According to rev-vdW-DF2, an ordered monolayer of the thiol C11H22S (R-SH → RS* + ½ H2, R = undec-10-enyl) on bare Al(111) (4.15 molecules per nm², 2 per cell) has a N_gauche in the tails of 0 per cell, an average number of bonds to the surface of 2 per molecule and an average adsorbate–substrate bond length d(S–Al) of 2.46 Å.
According to DFT-HSE06, a Tc atom occupying a Ga lattice site in gallium nitride (charge +1, spin 1/2, about Cs symmetry, nucleus: Ga with 4 N at 1.93 to 1.98 Å, 3.15 Å from the atom with the most spin, mean of 4 alike) has a ⁶⁹Ga quadrupole coupling constant of 14.8 MHz, an electric field gradient asymmetry parameter of 0.39, a Voronoi atomic spin population ρ of 0.003 electrons, a s-orbital spin population in the atom's PAW sphere of 0.001 electrons and an atomic p spin population ρ_p (PAW sphere) of 0.003 electrons.
At the r2SCAN on HSE06 geometries level, Al on In's site next to Mo on In's site in bixbyite In2O3 in Ia-3 (charge +1, spin 1, on the In site with 6 O at a mean 2.18 Å and the In site with 6 O at a mean 2.19 Å, about C1 symmetry, nucleus: O with 1 Mo at 2.01 Å, 1 Al at 2.15 Å and 2 In at 2.25 to 2.28 Å, 2.01 Å from the atom with the most spin) (remark: in a test radical the isotropic part was over 25% off the all-electron value) shows an isotropic part of the ¹⁷O hyperfine tensor of -1.41 MHz and an anisotropic ¹⁷O hyperfine coupling constant b (A∥ = a + 2b) of -3.20 MHz.
At the DFT-HSE06 level, a neighbouring pair of Cl_S substitutions in the same S sublayer of a free-standing 2H-MoS₂ monolayer (remark: a lower bound, as the guest's own compounds aren't counted; not checked against measurements) shows a neutral dopant formation energy in Mo-rich conditions with Cl₂(g) as the Cl reference of -0.65 eV and a neutral dopant formation energy in S-rich conditions with Cl₂(g) as the Cl reference of 2.27 eV.
According to DFT-r2SCAN, a Zn atom (with a share of the trapped electrons; neighbours O at 1.99, 2.03 and 2.13 Å; nearest metal Zn at 2.63 Å; 1.54 Å from the defect) at an O vacancy (charge 0; the missing O was bonded to 1 Ga and 3 Zn; nearest metals Zn at 1.5 Å, Zn at 1.6 Å, Zn at 1.9 Å, Ga at 1.9 Å and Zn at 3.7 Å) in amorphous Ga-Zn oxide (Ga:Zn = 1:1) (remark: a learned potential made the glass) has an increase in s-electron count within the atomic sphere relative to the same atom without the defect of 0.04.
At the r2SCAN ΔSCF on r2SCAN+rVV10 geometries level, a C atom (bonded to 2 H, C and Zn; C-C 1.52 Å, C-Zn 2.07 Å) of intact adsorbed ZnEt2 on β-Si₃N₄ (101̄0) surface without adsorbates (0.76 nm⁻² coverage) (remark: not checked against measurements; at best metastable, as a reacted form is lower) shows a core-level C 1s binding-energy shift relative to C bonded to 2 H, C and Zn in gaseous ZnEt2 of -0.04 eV, an initial-state contribution to ΔE_B(C 1s) relative to C bonded to 2 H, C and Zn in gas-phase Zn(C2H5)2 of 1.78 eV and a final-state (screening) part of the C 1s shift (relative to C bonded to 2 H, C and Zn in gaseous ZnEt2) of -1.82 eV.
According to rev-vdW-DF2, the band of the O-H stretch of OH bonded to Si (2 modes per cell) at the reacting site after the step O-H* + O-HfBr3* → (O)2HfBr2* + HBr (earlier: HfBr4 binds at O-H and loses Br as HBr) on amorphous SiO₂ surface with 4.1 OH groups per nm² (A_cell = 1.5 nm²) (remark: one small patch, and a learned potential made the glass; the product may have lower forms) has an average length of the stretching bonds of 0.972 Å.
According to LAK on r2SCAN geometries, an O atom (bonded to 2 In and 1 Ga; 3.32 Å from the defect) at interstitial H (charge -1; as a hydroxyl; nearest metals Ga at 2.5 Å, Ga at 2.5 Å, Ga at 2.6 Å, Ga at 2.6 Å and Ga at 2.9 Å) in non-crystalline In-Ga oxide of metal composition In:Ga = 1:5 (remark: such values missed their lab check; a learned potential made the glass; metals trap two of the electrons, and in HSE06 such forms are almost never as stable as charge +1; includes a lasting rearrangement of the glass) has a ¹⁷O quadrupolar coupling constant C_Q of 3.61 MHz.
At the DFT-HSE06 level, Pt at a substitutional site in cubic carbon in Fd3̄m (charge +1, spin 1/2, about C3v symmetry, nucleus: C with 4 C at 1.52 to 1.55 Å, 2.26 Å from the atom with the most spin, mean of 3 alike) shows a ¹³C Fermi contact term a of 34.0 MHz, a b(¹³C) (where A∥ = a + 2b) of 3.77 MHz, a Voronoi atomic spin population ρ of 0.031 electrons, a s-orbital spin population in the atom's PAW sphere of 0.005 electrons and an atomic p spin population ρ_p (PAW sphere) of 0.018 electrons.
According to optB88-vdW//rev-vdW-DF2, an adlayer of atomic N on Ir(100) (1.19 nm² cell) (remark: the surface itself rearranges) has an adsorbate formation energy averaged over the layer, 8.4 nm⁻², with the chemical potential set by N₂(g) of 0.01 eV, an adsorbate formation energy averaged over the layer, 10.1 nm⁻², with the chemical potential set by N₂(g) of 0.14 eV, an adsorbate formation energy averaged over the layer, 11.8 nm⁻², with the chemical potential set by N₂(g) of 0.27 eV and an adsorbate formation energy averaged over the layer, 13.4 nm⁻², with the chemical potential set by N₂(g) of 0.36 eV.
According to ωB97X-D3(BJ), the reactant complex (RC) of the protolysis Si(OCH₃)₃(OH)(g) + H₂O(g) → Si(OCH₃)₂(OH)₂(g) + CH₃OH(g) (total electron spin 0) has an entropy difference ΔS vs. free reactants (298 K, 1 bar) of -136.3 J/(mol K) and a Hirshfeld fragment charge (first reactant) of -0.03 e.
According to r2SCAN+rVV10, a C atom (in C6H17HfN3; bonded to 3 H and N; one of 5 alike) of the adsorbed product of the step O-Hf(NMe2)3* + O → O-Hf(NMe2)2(NMeCH2)* + OH (earlier: Hf(NMe2)4 binds at O-H and loses NMe2 as HNMe2) on hydroxylated m-HfO₂(1̄11) slab with 2.3 singly coordinated and 2.3 bridge-bonded OH groups per nm² of surface (0.76 nm⁻² coverage) (remark: the product may have lower forms) has a minimum C–H bond length of 1.09 Å, a longest C–H bond of 1.10 Å, a bond distance R(C–N) of 1.45 Å and a height relative to the topmost heavy atom of the surface before adsorption of 4.0 Å.